r²SCAN run on Nb3MnB7 (space group Cmcm) finished: maximum ρλ over the transport axes = 29.3 ×10⁻¹⁶ Ω m²